First-principles data

Formula & Symmetry & Case & Method & Substitution energy [eV] \\
\hline
Pt2Ge & P31m & Pb substituting for Pt (11-fold site), 1 in 18 & PET-MAD-S 1.6 (machine-learned potential) & 0.81 \\